DFT results

At the HSE06 on r2SCAN+rVV10 geometries level, indium and gadolinium co-doped zinc blende AlN, 12.5 at.% In and 12.5 at.% Gd on the cation sublattice (unstressed, disorder represented by a single Al36In6Gd6N48 quasirandom cell) (remark: not checked against measurements; 4f levels left out) shows a highest filled level relative to the wurtzite phase's (aligned at the anions) of -0.03 eV and a lowest empty level relative to the wurtzite phase's (aligned at the anions) of -0.15 eV.
According to r2SCAN + T-matrix and Boltzmann transport, Sb on Zn's site in wurtzite ZnO in P63mc (charge +2, 1 unpaired electron, no free-carrier scattering, 1e20 defects/cm³) (remark: this method missed its lab check on dopants that give free carriers; leaves out scattering by the defect's spin or reorientation; the longest shear waves are probably too slow) has a mean phonon-defect scattering rate from the mass change alone (0.5 THz) of 0.0095 ns⁻¹ and a mean phonon-defect scattering rate from the mass change alone (1 THz) of 0.16 ns⁻¹.
According to ωB97M-V/SMD//B3LYP-D4, the second transition state in the aqueous cleavage of the Si-Si bond of SiH3-SiH3 (a cluster model of silicon) by water (4 further explicit waters, in pure water, associative path; at this point: Si-Si breaks) has a Si-Si Wiberg bond order (bond to the leaving group) of 0.48, an intrinsic atomic orbital charge on the central Si of 0.82 e and an intrinsic atomic orbital charge on the leaving Si of -0.10 e.
At the LAK on r2SCAN geometries level, a Ga atom (bonded to 5 O; 3.83 Å from the defect) at an O vacancy (charge +2; the missing O was bonded to 3 Ga; nearest metals Ga at 1.7 Å, Ga at 2.0 Å, Ga at 2.8 Å, Ga at 3.3 Å and Ga at 3.3 Å) in amorphous Ga2O3 (remark: such values missed their lab check; a learned potential made the glass; includes a lasting rearrangement of the glass; the sign means little, as η is near 1) shows a quadrupole coupling C_Q of ⁷¹Ga of -16.8 MHz.
At the PBEsol level, the band of the skeletal bend at CH bonded to two C and Ru (mixed with the antisymmetric Ru-C stretch of CH bonded to two C and Ru; 2 modes per cell) at the reacting site after the step O-H* + RuCp2 → O-Ru(C5H5)* + CpH on hydroxylated (-111) face of monoclinic-phase HfO2 with singly coordinated OH at 2.3 nm⁻² and bridging OH at 2.3 nm⁻² (1.3 nm² supercell) (remark: not checked against measurements; the product may have lower forms) shows an infrared intensity (per cell, field normal to the surface) of 18 km/mol.
At the HSE06 level, V_O near the SiO2/Al0.25Ga0.75N interface on the polar faces of Al0.25Ga0.75N (4.7 Å into amorphous SiO2 from interface 2 (N face, (000-1), of Al0.25Ga0.75N), site bonded to 2 Si) (remark: one site in one model; shallow levels aren't counted; its rebonding leaves an atom further out short of a bond) shows a stable charge with the Fermi level at the VBM of Al0.25Ga0.75N of 2 e and a stable charge with the Fermi level at the CBM of Al0.25Ga0.75N of 0.00 e.
According to r²SCAN, a free-standing [010] NW (diameter 0.47 nm) of PdSi in Pnma (4 atoms/cell, cell formula Pd2Si2) (remark: not checked against measurements) has an excess energy over the bulk crystal (0 K) of 1.363 eV/atom and an excess energy per nominal surface area (0 K) of 1.73 J/m².
At the PBEsol on r2SCAN geometries level, Re migration by the vacancy mechanism in Mo3Si in Pm-3n (on Mo's site, paired with a vacancy of Mo) (remark: not checked against measurements) shows a solute-vacancy binding energy (positive if they attract) of 0.18 eV.
According to r²SCAN, GaN (P63mc) with Sc on 1.39% of the Ga sites (6.1×10²⁰ cm⁻³) (periodic array of neutral dopants, at the undoped r2SCAN lattice, no spin-orbit coupling) (remark: not checked against measurements) has a dopant scattering potential for electrons (rms matrix element times cell volume, between states 0.40 Å⁻¹ apart and 0.65 eV from the band edge) of 34 eV Å³.
According to r²SCAN, an O atom (bonded to 4 Zn; 3.15 Å from the defect) at interstitial H (charge -1; as H on metal; nearest metals Zn at 1.6 Å, Zn at 1.7 Å, Zn at 3.1 Å, Zn at 3.5 Å and Ga at 3.5 Å) in amorphous Ga-Zn oxide (Ga:Zn = 1:5) (remark: such values missed their lab check; a learned potential made the glass; usually not the lowest form at this charge; includes a lasting rearrangement of the glass) has a quadrupole coupling C_Q of ¹⁷O of -2.66 MHz and a field-gradient asymmetry η of 0.59.
At the DD-RSH-CAM level, Ag on Ta's site in ferroelectric LiTaO3 in R3c (remark: less sure for a partly filled d or f shell) shows a transition level above valence band (+3/+1) of 2.20 eV, a transition level below conduction band (+3/+1) of 4.34 eV, a transition level above valence band (+1/-1) of 2.21 eV, a transition level below conduction band (+1/-1) of 4.33 eV, a transition level above valence band (-1/-2) of 2.33 eV and a transition level below conduction band (-1/-2) of 4.22 eV.
According to r2SCAN + T-matrix, a Se dopant on an O site (SeO) in B1 MgO (charge-neutral) (remark: not checked against measurements) has a lowest resonant phonon-scattering frequency (sharp or broad, from the scattering phase shifts) of 5.2 THz.